Calculations on one H2O molecule in amorphous phase of Al2SiO5 (site of lowest insertion energy in one supercell, nearest atom of the unperturbed glass 2.35 Å from its center, tightest contact H–O 1.55 Å, thermal motion neglected) with r2SCAN+rVV10 (remark: a learned potential made the glass; for the intact gas, which may also react with the glass) yield a 7th highest harmonic normal-mode frequency of the gas species with the glass network fixed of 380 cm-1, a 8th highest harmonic normal-mode frequency of the gas species with the glass network fixed of 310 cm-1 and a 9th highest harmonic normal-mode frequency of the gas species with the glass network fixed of 200 cm-1.
Calculations on one CO2 molecule in a-SiC:H with 42 at.% H (modeled as Si40C44H60) (site of lowest insertion energy in one supercell, nearest atom of the unperturbed glass 1.94 Å from its center, tightest contact C–H 2.09 Å, thermal motion neglected) with r2SCAN+rVV10 (remark: the glass is a bond-switching model; for the intact gas, which may also react with the glass) yield a 7th highest harmonic normal-mode frequency of the gas species with the glass network fixed of 170 cm-1, a 8th highest harmonic normal-mode frequency of the gas species with the glass network fixed of 140 cm-1 and a 9th highest harmonic normal-mode frequency of the gas species with the glass network fixed of 90 cm-1.